## AuCu3-type ThIn3
DFT (r2SCAN) results
shear modulus G: 35.1 GPa
E-modulus: 91 GPa

## Cu2Cd3O4Cl2 [I4/mmm]
DFT (r2SCAN) results
mean atomic volume: 13.9 Å^3/atom

## Ti2V2AlC3 [P3m1]
DFT (r2SCAN) results
bulk modulus K: 208 GPa

## SbAsTe2Se [R3m]
hybrid DFT (HSE06) results
computed minimum direct energy gap: 0.74 eV

## Na2Fe5O7 [C2]
DFT (r2SCAN) results
mean atomic volume: 12.4 Å^3/atom

## AcRhP [P63/mmc]
r2SCAN+rVV10 results
total magnetic moment per atom: 0.00 μ_B/atom

## nickel monoboride [I41/amd]
DFT (PBE) results
shear modulus G: 103.2 GPa
E-modulus: 273 GPa

## GdMg7 [Cmcm]
DFT (PBE) results
total magnetic moment per atom: 0.00 μ_B/atom

## MgCrVO4 [Imma]
r2SCAN+U results
formation energy per atom: -2.65 eV per atom

## LaMgAl [Imma]
DFT (r2SCAN) results
D_calc: 4.24 g/cm³
energy relative to the most stable decomposition products: 4 meV atom⁻¹
cohesive energy: 3.43 eV per atom
Fermi-level density of states: 0.48 per eV per atom

## melanothallite (Cu2OCl2)
DFT (r2SCAN) results
D_calc: 4.03 g/cm³
energy relative to the most stable decomposition products: -1 meV atom⁻¹
cohesive energy: 3.40 eV per atom
experiment: density = 4080 kg/m³

## U2BiSb [R-3m]
r2SCAN+rVV10 results
D_calc: 10.53 g/cm³
energy relative to the most stable decomposition products: -15 meV atom⁻¹
cohesive energy: 4.85 eV per atom
Fermi-level density of states: 0.20 per eV per atom

## Cs3Co2O5 [Pm], transition: Curie
r2SCAN+U fit to orders, Monte Carlo results
Curie point from a fit to magnetic orderings: 339 K

## FeOs2O6 [C2]
r2SCAN+U results
bulk modulus K: 250 GPa

## NbBe2 [Fd-3m]
DFT (r2SCAN) results
bulk modulus K: 159 GPa

## Re3SiAs6 [I4/mmm]
r2SCAN+rVV10 results
computed band gap Eg: 0.25 eV

## TlVI4 [I41/a]
r2SCAN+U+rVV10 results
remark: the magnetic order is undecided
highest magnetic moment on any atom: 1.93 Bohr magnetons
saturation magnetic polarisation Js: 0.00 T
lowest energy among non-FM spin configurations, referenced to FM: 0.0 meV per magnetic atom

## AgBiMn2O6 [Imma]
DFT (PBE) results
highest magnetic moment on any atom: 2.18 Bohr magnetons
saturation magnetic polarisation Js: 0.00 T
absolute spin polarisation at the Fermi level: 0.0 %
lowest energy among non-FM spin configurations, referenced to FM: -18 meV per magnetic atom

## Ga2O(SO4)F2 [Cc]
DFT (r2SCAN) results
formation energy per atom: -1.97 eV per atom

## RbLiZnSe2 [I-4m2]
HSEsol results
formation energy per atom: -1.22 eV per atom

## wurtzite lithium chloride
r2SCAN+rVV10 results
D_calc: 1.75 g/cm³
energy relative to the most stable decomposition products: 19 meV atom⁻¹
cohesive energy: 3.57 eV per atom
experiment: LiCl (Fm-3m): density = 2.1 g/cm³ (given as relative density), cohesive energy = 165.2 kcal/mol, or 3.582 eV per atom

## Cs2LiScBr6 [Fm-3m]
r2SCAN+rVV10 results
bulk modulus K: 24 GPa

## lanthanum vanadite [R-3m], double counting: following, kelvin: 600
PBEsol+DMFT at 600 K results
magnetic-ion character at the poorer band edge in DMFT, set to 0 if gapless or if a wide band determines the gap: 0.0 %

## CNCl3 [Pnma]
r2SCAN+D4 results
mean atomic volume: 24.3 Å^3/atom

## NaCuNiF6 [R3]
hybrid DFT (HSE06) results
formation energy per atom: -2.15 eV per atom

## Be3P2 [Ia-3]
DFT (r2SCAN) results
formation energy per atom: -0.30 eV per atom

## PbEuO2Cl [Cmcm]
r2SCAN+rVV10 results
mean atomic volume: 18.6 Å^3/atom

## LaInTe2 [R-3m]
hybrid DFT (HSE06) results
computed minimum direct energy gap: 1.56 eV

## cesium tetrabromopalladate(II) [P4/mmm]
r2SCAN+rVV10 results
mean atomic volume: 40.7 Å^3/atom

## RhBiAs [P21/c]
DFT (r2SCAN) results
mean atomic volume: 21.0 Å^3/atom

## Sr2NiOsO6 [I4/m]
DFT (r2SCAN) results
D_calc: 7.16 g/cm³
energy relative to the most stable decomposition products: -22 meV atom⁻¹
cohesive energy: 5.42 eV per atom
Fermi-level density of states: 0.46 per eV per atom

## V6NiSb [Pm-3]
DFT (r2SCAN) results
total magnetic moment per atom: 0.48 μ_B/atom